| compound | symmetry | case | theory | result |
|---|---|---|---|---|
| tetragonal La2Pd2Sn (100) surface | #127 | film 7.8 angstroms in thickness | r2SCAN | density of electronic states g(E) within roughly 0.2 eV on either side of the Fermi level 0.578 states/eV per atom |
| rhombohedral Rh4Co (11-20) surface | #166 | film 4.0 angstroms in thickness | r2SCAN+rVV10 | density of electronic states g(E) within roughly 0.2 eV on either side of the Fermi level 1.300 states/eV per atom; near-EF spin polarization -2.92 %; largest on-site spin moment 2.252 Bohr magnetons |